Simulation summary

Ti2CuSn (Cmcm, orthorhombic) / r2SCAN / density ρ: 6.91 g/cc / energy relative to competing phases: 56 meV/atom / atomization energy per atom: 4.39 eV per atom / DOS at the Fermi level: 0.46 per eV per atom
Ta2O5 (I41/amd) / r2SCAN+rVV10 / density ρ: 7.63 g/cc / energy relative to competing phases: 24 meV/atom / atomization energy per atom: 7.53 eV per atom; vs experimental value: Ta2O5 (orthorhombic): density = 8 g/cm³; Ta2O5 (phase not stated): cohesive energy = 7.16 eV per atom (atomization enthalpy at 298 K, from measured heats, thermochemical cycle)
YTi2O5 (C2/c, monoclinic) / r2SCAN+U / density ρ: 4.35 g/cc / energy relative to competing phases: 95 meV/atom
CaAl4As4S (P3m1, trigonal) / r2SCAN / density ρ: 3.46 g/cc / atomization energy per atom: 4.05 eV per atom
Au2ScCrS4 (C2/c, monoclinic) / r2SCAN / density ρ: 6.14 g/cc / energy relative to competing phases: 35 meV/atom / atomization energy per atom: 4.32 eV per atom
MnTh2N4 (I4/mmm) / PBEsol / density ρ: 10.89 g/cc / energy relative to competing phases: -37 meV/atom / DOS at the Fermi level: 0.08 per eV per atom
NiGe4 (P-1) / r2SCAN / density ρ: 6.12 g/cc / energy relative to competing phases: 56 meV/atom / atomization energy per atom: 4.08 eV per atom / DOS at the Fermi level: 0.15 per eV per atom
YMgZrN3 (C2/m) / r2SCAN / density ρ: 5.40 g/cc / energy relative to competing phases: 52 meV/atom / atomization energy per atom: 5.99 eV per atom